DFT results

[DFT-HSE06] monoclinic hafnium oxide in P2_1/c, no. 14, Mn at the Hf position (Mn(Hf)), net spin moment: 4 μB for charge +1, 3 μB for charge 0 (remark: the spin is unsure; from an extrapolated curve; such values missed their lab check): E_rel (q = +1, from the q = 0 geometry) = 0.97 eV, electron–phonon coupling strength (Huang–Rhys factor) in charge state +1, from the geometry of charge state 0 = 28
[DFT-r2SCAN] interstitial F in a stack of orthorhombic Hf0.5Zr0.5O2 between TiN(111) electrodes with 5.6 more O per nm², 2.4 Å from the electrode's outer plane at interface 1, 6.3×10¹³ per cm² (remark: one site in one model; not checked against measurements): defect formation energy at the electrode Fermi level, referenced to F2 molecules = -3.70 eV
[HSE06 on r2SCAN geometries] underdense amorphous InGaZnO4 of density 5.24 g/cm³, In atom (neighbours O at 2.16, 2.18, 2.19 and 2.33 Å; H at 1.73 Å; nearest metal In at 3.16 Å; 1.73 Å from the defect) at interstitial H (charge -1; as H on metal; nearest metals In at 1.7 Å, Ga at 3.1 Å, Ga at 3.5 Å, Zn at 3.7 Å and Ga at 3.7 Å) (remark: such values missed their lab check, which had only other elements; a learned potential made the glass; usually not the lowest form at this charge; the sign means little, as η is near 1): ¹¹⁵In quadrupolar coupling constant C_Q = -477 MHz, electric field gradient asymmetry parameter = 0.97
[r2SCAN+rVV10] Si2Cl6 adsorbed on amorphous SiO2 with 4.1 OH per nm², coverage 0.69 per nm², intact (remark: this method missed its lab check; one small patch, and a learned potential made the glass; the surface is metastable, as it has a lower form): electronic adsorption energy ΔE_ads, exothermic negative = -0.78 eV
[B2GP-PLYP-D3(BJ)//ωB97X-D3(BJ)] gas-phase dissociative ionization e⁻ + Si(SiMe3)Cl3 → Si(SiMe3)Cl2⁺ + Cl + 2 e⁻ (remark: not checked against measurements): Eth (thermochemical, 0 K) = 11.27 eV
[optB88-vdW//rev-vdW-DF2] the reaction Al(acac)(CH3)2* → Al(acac)(CH3)* + CH3* on Al-terminated RuAl(100), acac: acetylacetonate (remark: the same calculation in rev-vdW-DF2 missed its lab check; no saddle, as the path falls straight to the products): E_max(proposed path) − E(adsorbed reactant) = 0.50 eV, E_max(proposed path) − E(gas-phase reactant) = -2.32 eV
[r2SCAN ΔSCF on r2SCAN+rVV10 geometries] unpassivated silicon (100) in the p(2×2) tilted-dimer structure, C atom (bonded to 2 C and O) of intact adsorbed hexafluoroacetylacetone (enol), coverage = 0.85/nm2 (remark: its lab check passed, but had no case like this; less sure, as electrons probably drifted into a level that the hole pulls down): C 1s core-level binding energy (CLBE, from the surface's pre-adsorption vacuum level, aligned to one measured peak) = 291.70 eV
[unimolecular rate theory on PBE0-D3(BJ)] gaseous AlH2(CH3), 10 Pa in 100 Pa of N2 (remark: the same calculation in ωB97M-V missed its lab check on main-group rates): log₁₀ of the overall single-step unimolecular decomposition rate (s⁻¹) at 100 °C = -24.9, log₁₀ of the overall single-step unimolecular decomposition rate (s⁻¹) at 200 °C = -16.9, log₁₀ of the overall single-step unimolecular decomposition rate (s⁻¹) at 300 °C = -11.6, log₁₀ of the overall single-step unimolecular decomposition rate (s⁻¹) at 400 °C = -7.9, temperature at which the total single-step unimolecular decomposition rate constant reaches 0.01 s⁻¹ = 650 °C
[PBEsol ΔSCF on r2SCAN+rVV10 geometries] unpassivated germanium (100) in the p(2×2) tilted-dimer structure, surface Ge atom (bonded to 3 Ge, and to Si of the adsorbate; 0.3 Å below the adsorbate-free surface's top heavy atom) beside the adsorbed product of the step SiMe3(NMe2) → SiMe3* + NMe2*, coverage = 0.78/nm2 (remark: its lab check passed, but had no case like this; a 3p hole stands in for the 3d one; the product may have lower forms): Ge 3d5/2 core-level binding energy (CLBE, from the surface's pre-adsorption vacuum level, aligned to one measured peak) = 33.75 eV, ΔEB(Ge 3d5/2) relative to the substrate line = -0.08 eV
[ωB97M-V/SMD//B3LYP-D4] second transition state (TS2) for breaking the Si-N bond of the Si3N4 model cluster Si(OH)3-N(SiH3)2 with OH⁻(aq), 3 further explicit waters, etchant at 1 mol/L, associative path; at this point: Si-N breaks and H transfer: WBI of the Si–N bond to the leaving group = 0.23, IAO atomic charge at the Si centre = 1.88 e, leaving N atom charge (IAO) = -1.37 e
[scalar-relativistic r2SCAN] pair of neutral Ca and Cr atoms in vacuum, in the lowest electronic state located: HOMO energy at 0.2 Å = -7.76 eV, HOMO energy at 0.25 Å = -6.72 eV, HOMO energy at 0.3 Å = -5.85 eV, HOMO energy at 0.35 Å = -4.17 eV, HOMO energy at 0.4 Å = -4.02 eV, HOMO energy at 0.45 Å = -4.01 eV
[LAK on r2SCAN geometries] amorphous In-Ga-Zn-O (In:Ga:Zn = 4:2:3), O atom (bonded to 1 In and 2 Zn; to 1 In and 3 Zn without the defect; 2.95 Å from the defect) at an O vacancy (charge 0; the missing O was bonded to 3 In and 1 Zn; nearest metals In at 1.9 Å, In at 2.2 Å, Zn at 2.3 Å, In at 2.3 Å and Zn at 3.2 Å) (remark: such values missed their lab check; a learned potential made the glass; it may ionize in a larger cell): ¹⁷O quadrupolar coupling constant C_Q = 3.93 MHz
[ωB97X-D3(BJ)] gaseous Mo(C4H6)(CO)4⁺, doublet, cation of: (butadiene)tetracarbonylmolybdenum: zero-point energy = 3.334 eV
[transition-state theory on optB88-vdW//r2SCAN+rVV10] amorphous Al2O3 with 7.2 OH per nm², reaction O-H* + MoCl5 → O-MoCl4* + HCl at a full inhibitor layer of acetylacetone (enol) (bound by Hacac + OH* → C5H7O2* + H2O; 3.6 per nm²), 1.11 nm² cell, gas at 10 Pa (remark: not checked against measurements; a surface atom is drawn up, over an unknown barrier; an unconfirmed saddle; one patch of a glass that a learned potential made; the adsorbed precursor is ionized, so this holds only at about one per cell; the slab has a lower form; with estimated vibrations): log10 of the net rate per site in s⁻¹ at 250 °C, ignoring competing reactions = -11.1, log10 of the net rate per site in s⁻¹ at 400 °C, ignoring competing reactions = -9.1, log10 of the net rate per site in s⁻¹ at 550 °C, ignoring competing reactions = -7.9
[DFT-PBEsol] tetragonal PdO in P42/mmc, r2SCAN structure (remark: it has a gap, or nearly one, in some functional, so may be no metal): (ρ₀λ)_a, constant mean free path = 39.6 ×10⁻¹⁶ Ω m², (ρ₀λ)_c, constant mean free path = 63.4 ×10⁻¹⁶ Ω m², ρ·λ (constant-MFP model, with ρ taken as 3/Tr σ) = 45.3 ×10⁻¹⁶ Ω m²
[r2SCAN+rVV10//rev-vdW-DF2] decomposition of surface-bound CH3NC to surface-bound CH2NC and hydrogen adatom on Mo(110) (remark: the same calculation in rev-vdW-DF2 missed its lab check): Ea from the adsorbed reactant = 0.99 eV
[RPBE//r2SCAN+rVV10] H-passivated GaP(001) with a 2×2 reconstruction, reaction SiH4(g) + H* → SiH3* + H2(g) (exchange with a surface group; the molecule's H atom bonds to the surface group's H atom, and the rest of the molecule stays on the surface) at a surface P atom, one H adsorbed on each dimer, 1.18 nm² slab cell (remark: not checked against measurements): forward reaction barrier from the adsorbed state = 1.48 eV, transition state energy with respect to the isolated reactants = 1.66 eV, reverse barrier height with respect to the products in their adsorbed state = 1.10 eV, overall kinetic barrier for reaction and desorption (largest cumulative climb between any state and a later one) = 1.66 eV
[PBEsol on r2SCAN geometries] AlN in P63mc, C on Al's site at the I1 stacking fault on (0001), charge +1 (remark: not checked against measurements): dopant segregation energy at the site closest to the fault plane, taken from the side of the polar fault with the lower dopant energy, negative values meaning segregation is favored = 0.135 eV, dopant segregation energy at the most favorable site near the fault, taken from the side of the polar fault with the lower dopant energy, negative values meaning segregation is favored = 0.014 eV
[RPBE] Pt ad-cluster of 6 atoms on Cu(100), putative global minimum, unreacted with the surface (remark: the same calculation in r2SCAN+rVV10 missed its lab check; a larger cell may hold a lower, longer shape; rests on an intact structure that is metastable against reacting with the surface): per-atom dissociation energy of the supported cluster into isolated adatoms = 0.23 eV, energy to remove one atom from the cluster as an isolated adatom = 0.07 eV, E/atom above the bulk metal = 0.21 eV, per-atom atomization energy of the supported cluster, to free atoms and the bare surface = 4.61 eV, fragmentation energy, N → 4 + 2 atoms, both fragments adsorbed = 0.50 eV, fragmentation energy, N → 3 + 3 atoms, both fragments adsorbed = -0.02 eV
[r2SCAN+rVV10//rev-vdW-DF2] SiCl2F2* → SiClF2* + Cl* on the Si-terminated Mo3Si(110) surface (remark: not checked against measurements): reaction energy E_rxn, non-interacting separate adsorbates = -0.89 eV
[HISS] O vacancy near the interface of monoclinic HfO2(001) on amorphous SiO2, interface 1, depth 6.2 Å into a-SiO2, 2 silicon neighbors (remark: one site in one model; a metastable level in HSE06; the same calculation in HSE06 missed its lab check): Et − EV (+1/0, m-HfO2) = 1.70 eV
[B3LYP-D4/C-PCM with no outer waters] aqueous [Zn(NH3)(H2O)5]²⁺ ion, octahedral, S = 0: zinc–nitrogen bond distance for the ammine ligand = 2.079 Å, shortest Zn–O(water) distance = 2.152 Å, longest Zn–O(H2O) bond = 2.170 Å
[DFT-r2SCAN] hydrogen interstitial (H_i) in amorphous In-Si oxide with In:Si = 5:1, charge +1 (hydroxyl), O–In bond lengths 2.12 and 2.17 Å, H to next O 1.74 Å (remark: a learned potential made the glass; this method's wavenumbers just missed their lab check): harmonic O–H bond-stretching wavenumber = 3155 cm-1, d_O-H = 0.994 Å, Bader charge on H = 0.62 e
[PBE0-D3(BJ)//ωB97X-D3(BJ)] gas-phase dissociative electron attachment e⁻ + TiCl3(NMe2) → TiCl2(NMe2)⁻ + Cl (remark: not checked against measurements): Eth (thermochemical, 0 K) = 2.92 eV
[DD-RSH-CAM] magnesium oxide (MgO) in Fm-3m, no. 225, S at the O position (S(O)): d_min(S–Mg), q = 0 = 2.29 Å, off-center distance of the S dopant, charge state 0 = 0.00 Å
[PBEsol on rescaled r2SCAN geometries] niobium arsenide (NbAs) in I4_1md, no. 109, free-standing 0.81 nm diameter [100] nanowire, Nb5As5 per period, 10 atoms in total (remark: not checked against measurements): energy per atom relative to the bulk crystal at 0 K = 0.936 eV per atom, effective surface energy γ_eff at 0 K (excess energy per nominal area) = 1.73 J m-2
[PBEsol on rescaled r2SCAN geometries (VASP)] SiC in P63mc, interstitial Na at the stacking fault (4,1) on (0001), 4H polytype, Zhdanov numbers counted towards the Si face, charge +1, relative to its lowest site in the bulk on the polar fault's lower-energy side (remark: not checked against measurements; uncertain by about 0.005 eV from the potential step across the fault): defect site energy at a distance of 0.9 Å from the central plane of the fault in the anion-face direction (coordination: 4 C) = 1.387 eV, relative defect energy ΔE at a site with 3 carbon and 3 silicon neighbours, 3.7 Å from the fault mid-plane on the cation-face side = 0.114 eV
[r2SCAN-D4//ωB97X-D3(BJ)] gaseous As(tBu)Cl2, name: (tert-butyl)dichloroarsine (remark: this method's mean absolute error is over its lab check's limit): vertical IE = 9.00 eV
[DFT-PBEsol] wz-GaN with a cation-site Sc concentration of 12.5%, no applied stress, one SQS realization with cell contents Ga42Sc6N48 (remark: the same calculation in r2SCAN+rVV10 missed its lab check): high-frequency relative permittivity ε∞ perpendicular to c = 6.01, ε∞ (E ∥ c) = 6.20
[HISS] oxygen vacancy (V_O) close to the interface between amorphous HfO2 and amorphous In3GaZn2O8, 2.9 Å into the amorphous In3GaZn2O8 from interface 1, total charge 0, reaction: the O vacancy + H2 → 2 H on its cations (remark: one path at one site in one model; not checked against measurements): reverse activation energy = 1.43 eV
[transition-state theory on r2SCAN+rVV10] hydrogenated amorphous silicon nitride (SiN:H) with 20% H (modelled as Si44N62H26), reaction Si-N + H2 → Si-H + H-N of one molecule with one Si-N bond, at one 1.75 Å bond picked for a low transition state, with the attacked Si bonded to 4 N, and the leaving N to 3 Si at angles of 116° and 133° to the bond (remark: not checked against measurements; the glass is a bond-switching model; other bonds change too; may be several orders of magnitude too high; the attacked bond doesn't fully break; no tunnelling or back reaction): log10 of the reaction rate constant k in s⁻¹ at 25 °C, starting from the molecular precursor state beside the bond = -7.5, log₁₀ k_eff (effective rate per bond in s⁻¹, equilibrium with 1 bar gas, 25 °C) = -15.2
[BEEF-vdW + harmonic transition-state theory on rescaled rev-vdW-DF2 geometries and vibrations] outdiffusion of atomic carbon at the aluminum/rhodium-terminated RhAl(110) surface, areal density 1.3 C atoms/nm², from the strongest binding site no more than 2.15 Å below the surface to the strongest one on it (remark: not checked against measurements; a lower route may have been missed): log10 of the rate coefficient in 1/s at 200 °C = 10.6, log10 of the rate coefficient in 1/s at 300 °C = 11.0, log10 of the rate coefficient in 1/s at 400 °C = 11.3